Calculated properties

When monoclinic Zn₈CuNi₂ (space group C2/m, #12) is calculated with r2SCAN meta-GGA, the unscreened Drude plasma frequency ħω_p is 6.85 eV, the smallest principal Drude plasma energy ħω_p is 6.10 eV, the lowest plasmon frequency is 13.26 eV, the localized surface plasmon resonance quality factor −ε_1/ε_2 at 633 nm is 0.32, the α_s (opaque sample) is 30 % and the daylight transmittance of a 10 nm film is 20 %.

When Ba2Pt4CuZn3 (space group P-4m2) is calculated with r2SCAN meta-GGA, the unscreened Drude plasma frequency ħω_p is 3.47 eV, the smallest principal Drude plasma energy ħω_p is 2.61 eV, the lowest plasmon frequency is 20.53 eV, the localized surface plasmon resonance quality factor −ε_1/ε_2 at 633 nm is 0.10, the α_s (opaque sample) is 43 % and the daylight transmittance of a 10 nm film is 32 %.

When monoclinic AsTeSe₃ (space group P2₁/m, #11) is calculated with r2SCAN+rVV10, the unscreened Drude plasma frequency ħω_p is 2.11 eV, the smallest principal Drude plasma energy ħω_p is 0.66 eV, the lowest plasmon frequency is 6.39 eV, the α_s (opaque sample) is 46 %, the daylight transmittance of a 10 nm film is 17 % and the width of the hyperbolic region is 0.03 eV.

We ran r2SCAN meta-GGA on orthorhombic Ga₂Ir (space group Cmcm, #63) and found that its unscreened Drude plasma frequency ħω_p is 4.49 eV, its smallest principal Drude plasma energy ħω_p is 2.54 eV, its lowest plasmon frequency is 18.01 eV, its α_s (opaque sample) is 51 %, its daylight transmittance of a 10 nm film is 31 % and its width of the hyperbolic region is 0.37 eV.

We ran r2SCAN meta-GGA on tetragonal Zn₂AgMg₃ (space group P4/mmm, #123) and found that its unscreened Drude plasma frequency ħω_p is 7.74 eV, its smallest principal Drude plasma energy ħω_p is 7.35 eV, its lowest plasmon frequency is 10.58 eV, its localized surface plasmon resonance quality factor −ε_1/ε_2 at 633 nm is 2.0, its α_s (opaque sample) is 15 % and its daylight transmittance of a 10 nm film is 20 %.

When half-Heusler NiTiSb is calculated with r2SCAN meta-GGA, the unscreened Drude plasma frequency ħω_p is 2.35 eV, the α_s (opaque sample) is 57 %, the daylight transmittance of a 10 nm film is 24 % and the average interband contribution to Im(ε) in the 800–2500 nm range is 9.7.

We ran r2SCAN meta-GGA on orthorhombic RhZrMg (space group Pnma, #62) and found that its unscreened Drude plasma frequency ħω_p is 3.75 eV, its smallest principal Drude plasma energy ħω_p is 3.30 eV, its lowest plasmon frequency is 14.59 eV, its α_s (opaque sample) is 44 %, its daylight transmittance of a 10 nm film is 26 % and its width of the hyperbolic region is 0.00 eV.

We ran r2SCAN meta-GGA on orthorhombic Cu₅LaP₃ (space group Cmcm, #63) and found that its unscreened Drude plasma frequency ħω_p is 2.86 eV, its smallest principal Drude plasma energy ħω_p is 2.33 eV, its lowest plasmon frequency is 16.13 eV, its α_s (opaque sample) is 52 %, its daylight transmittance of a 10 nm film is 21 % and its width of the hyperbolic region is 0.00 eV.

We ran r2SCAN meta-GGA on cubic MoW₂V (space group F4̄3m, #216) and found that its unscreened Drude plasma frequency ħω_p is 7.13 eV, its lowest plasmon frequency is 10.95 eV, its localized surface plasmon resonance quality factor −ε_1/ε_2 at 633 nm is 0.06, its α_s (opaque sample) is 36 %, its daylight transmittance of a 10 nm film is 18 % and its average interband contribution to Im(ε) in the 800–2500 nm range is 33.

We ran r2SCAN meta-GGA on AgIr4S8 (space group C2/m) and found that its unscreened Drude plasma frequency ħω_p is 1.84 eV, its smallest principal Drude plasma energy ħω_p is 0.92 eV, its lowest plasmon frequency is 21.86 eV, its α_s (opaque sample) is 65 %, its daylight transmittance of a 10 nm film is 43 % and its width of the hyperbolic region is 0.22 eV.

We ran r2SCAN meta-GGA on LaMg2Pd (space group Cmcm) and found that its unscreened Drude plasma frequency ħω_p is 3.24 eV, its smallest principal Drude plasma energy ħω_p is 2.17 eV, its lowest plasmon frequency is 10.89 eV, its localized surface plasmon resonance quality factor −ε_1/ε_2 at 633 nm is 0.43, its α_s (opaque sample) is 38 % and its daylight transmittance of a 10 nm film is 26 %.

When orthorhombic In₂ZnPdRh₂Zr₃ (space group Amm2, #38) is calculated with r2SCAN meta-GGA, the unscreened Drude plasma frequency ħω_p is 3.04 eV, the smallest principal Drude plasma energy ħω_p is 2.09 eV, the lowest plasmon frequency is 12.93 eV, the α_s (opaque sample) is 44 %, the daylight transmittance of a 10 nm film is 18 % and the width of the hyperbolic region is 0.00 eV.